First-principles data

r2SCAN+rVV10 gives NbAgRbBr6 (P-31c, #163) a NN Nb–Br separation of 2.58 Å, a NN Ag–Br separation of 2.85 Å and a NN Rb–Br separation of 3.36 Å.
r2SCAN gives Zr4GaC2As (P-6m2) an interband ε_2 at 3 eV of 13 and an interband ε_2 at 5 eV of 8.7.
r2SCAN predicts that InCo3La3 (Cmcm, #63) has an electric field gradient V_zz at In of 4.12 ×10²¹ V/m², an electric field gradient asymmetry η at the indium nucleus of 0.73, an unsigned quadrupole coupling constant (QCC) of In of 76.8 MHz and a highest nuclear quadrupole resonance frequency of indium of 12.2 MHz.
r2SCAN+U predicts that PbMn(SO4)2 (P43212) has a hole effective mass along c of 1.6 mₑ.
r2SCAN predicts that AgBi6O4(AsO4)4 (P-1) has a C11 of 112 GPa, a C12 of 27.3 GPa, a C13 of 40.7 GPa, a C22 of 127 GPa, a C23 of 48.9 GPa and a C33 of 78.7 GPa.
r2SCAN gives CrNb2Si6 (C222, #21) a log-log slope of magnetic moment versus volume of 4.27 and a modulus of hydrostatic compression of 169 GPa.
r2SCAN gives Ba2MgAg4Ga3 (P-4m2) a spectral width of the indefinite-permittivity range of 0.00 eV and a ⟨ε_2^inter⟩ (800–2500 nm) of 38.
r2SCAN predicts that PtNiVNb (Pmmm, #47) has a net magnetization of 0.0 μB/atom.